Calculated properties

According to GLLB-SC, CdAg2GeS4 (I-42m, No. 121) (+2% [100] uniaxial strain, lateral dimensions fixed) has a computed band gap of 1.5 eV. In experiments on unstrained CdAg2GeS4 (orthorhombic), the band gap is 2.32 eV.
At the r2SCAN level, WCrMo8 (P-1, No. 2) shows a density of 10.90 g/cm³, a mean distance to the nearest neighbour of 2.686 Å, a lattice constant a of 5.180 Å, a lattice constant b of 5.183 Å, a lattice constant c of 6.260 Å and a mean distance from Cr to its 8 nearest neighbours of 2.691 Å.
According to HSE06, Sr4AuGa (P4/mmm) has a lowest optical phonon at the zone centre (negative if imaginary) of 26.81 cm⁻¹.
At the r2SCAN level, SnZr3O8 (I-42m, No. 121) shows a highest zone-centre vibration of the computed cell of 716.7 cm⁻¹.
At the r2SCAN+D3(BJ) level, Mg2Ca2AsS2Cl (Imm2, No. 44) shows a lowest optical phonon at the zone centre (negative if imaginary) of -72.26 cm⁻¹, a mean electronic relative permittivity of 5.362 and a long-wavelength refractive index (mean over directions) of 2.316.
At the LDA level, CdMgRb2As2 (P-4m2, No. 115) shows an elastic constant C13 of 15.36 GPa, an elastic constant C33 of 38.72 GPa, an elastic constant C44 of 6.57 GPa, a Poisson's ratio (Hill average) of 0.282, a longitudinal speed of sound in a polycrystal of 3.181 km/s and a transverse speed of sound in a polycrystal of 1.753 km/s.
According to PBEsol, AlBPSb (P3m1) has an energy of formation of -0.1 eV/atom.
At the optB86b-vdW level, NiLi (R-3m, No. 166) (constrained to the MgNi lattice) shows a net moment of 0.0 μB/atom.
According to PBEsol, AuKCs3Cl3 (P4/mmm, No. 123) has a hole mass (harmonic mean over directions) of 0.587 m_e, a shear modulus (Hill average) of 6.64 GPa, a Young's modulus (Hill average) of 17.20 GPa, a highest zone-centre vibration of the computed cell of 116.0 cm⁻¹, an energy of mixing from K4AuCl3 and Cs4AuCl3 in the Pm-3m structure of 18.49 meV/atom and a Poisson's ratio (Hill average) of 0.296.
At the WC level, LuBiO3 (R-3) (at 8 GPa) shows a computed smallest direct gap of 2.486 eV.
At the vdW-DF3-opt2 level, NbS2IBr (P-1, No. 2) shows a volume of 26 Å³/atom.
According to HSE06, SnZnP2 (P-4m2, No. 115) has a computed smallest direct gap of 1.406 eV. As measured, SnZnP2 (chalcopyrite, I-42d) has a band gap of 1.45 eV (300 K, direct, undoped).
At the r2SCAN level, Al4P3As (Amm2, No. 38) (ε_biax = -1.5% in the (010) plane) shows a volume of 21 Å³/atom.
According to HSE12s, NbTa2AsSb2 (Amm2, No. 38) (remark: without LO-TO splitting) has a top optical phonon of 252 cm-1.
At the r2SCAN level, Pt5Ga (P-1) shows a volume of 15 Å³/atom.
At the GAM level, Sc2MgGeO6 (P-3m1, No. 164) (+1.6% biaxial strain in (0001), no Poisson relaxation) shows a lowest optical phonon at the zone centre (negative if imaginary) of 28.47 cm⁻¹.